Computed values

Mg2Co3Ga intermetallic [No. 166] by DFT (r2SCAN) => C11 226 GPa, C12 77.6 GPa, C13 53.0 GPa, C33 236 GPa, C44 55.3 GPa, C14 9.7 GPa
BaCu6Te6S [No. 3] by DFT (r2SCAN) => DOS(EF) 0.032 per eV per atom
lithium manganese chromium oxide (Li2MnCrO4) [No. 15] by r2SCAN+U shifted to the HSE06 gap => index of refraction at 589 nm for light polarized perpendicular to the ab-plane 2.01, refractive index along the b axis at 589 nm 2.14, na(589 nm) 2.18
Li4MnPu3Se8 [R-3m] by DFT (r2SCAN) => transport spin polarization Pt 100 %
nickel cobalt oxide (NiCo2O4) [No. 91] by hybrid DFT (HSE06) => computed band-gap energy 0.00 eV
Sn2GeF8 [C2/m] by r2SCAN+rVV10 => valence band DOS mass 7.7 m_0, hole effective density of states (Nv) at 300 K 5.3e+20 cm^-3, energy separation ΔE to the next valence band 0.29 eV
C8H16Ba2O14 [No. 2] by r2SCAN+rVV10 shifted to the HSE06 gap => refractive index for 589 nm light polarised at an angle of 10° to the a-axis 1.55, principal refractive index at 589 nm (axis inclined 41° to c) 1.60, RI at 589 nm (vibration direction 21° from b) 1.68
ZnGaAl2 intermetallic [No. 123] by DFT (r2SCAN) => wavelength of the dip in R(λ) 690 nm, reflectance at the local minimum of the reflection spectrum 81 %
Hf3SnC2 MAX phase by DFT (r2SCAN) => imaginary dielectric function ε2 (interband only) at 0.5 eV 27, imaginary dielectric function ε2 (interband only) at 0.75 eV 27, imaginary dielectric function ε2 (interband only) at 1 eV 22, imaginary dielectric function ε2 (interband only) at 1.25 eV 21, imaginary dielectric function ε2 (interband only) at 1.5 eV 23, imaginary dielectric function ε2 (interband only) at 2 eV 19
cesium rubidium gold oxide (CsRb2AuO) [No. 123] by r2SCAN+rVV10 => Cs 5p orbital occupancy per atom 5.9, barycentre of the filled part of the Cs 5p band referenced to the Fermi energy -9.41 eV, Rb 4p orbital occupancy per atom 6.0, barycentre of the filled part of the Rb 4p band referenced to the Fermi energy -12.01 eV, Au 5d orbital occupancy per atom 9.9, barycentre of the filled part of the Au 5d band referenced to the Fermi energy -3.96 eV
K2As3 [Fmmm] by r2SCAN+rVV10 => K 3p orbital occupancy per atom 6.0, VBM-referenced center of mass of the occupied K 3p partial DOS -14.84 eV, As 4s orbital occupancy per atom 1.7, VBM-referenced center of mass of the occupied As 4s partial DOS -10.88 eV, As 4p orbital occupancy per atom 3.7, VBM-referenced center of mass of the occupied As 4p partial DOS -2.98 eV
manganese silicide (Mn8Si) [No. 42] by DFT (r2SCAN) => minimum manganese–silicon bond distance d_min 2.56 Å, NN Mn–Mn separation 2.58 Å
C32H18F4 [No. 2] by hybrid DFT (HSE06) => computed direct gap Eg^dir 2.74 eV, bandgap calculated with spin–orbit coupling (SOC) 2.58 eV
C7H7NO6Sr [No. 2] by r2SCAN+rVV10 => valence band DOS mass 7.3 m_0, hole effective density of states (Nv) at 300 K 5e+20 cm^-3, energy separation ΔE to the next valence band 0.00 eV
Li2Mg[B6O7(OH)6]2·2H2O [No. 2] by r2SCAN+rVV10 => electron m* at 10° relative to [01−1] 0.53 m_0, effective mass of electrons at an angle of 11° to the normal of the (100) plane 0.63 m_0, electron m* at 3° relative to [011] 0.65 m_0
LaMnPoO6 [C2/c] by r2SCAN+U => V/N 14.3 Å3/atom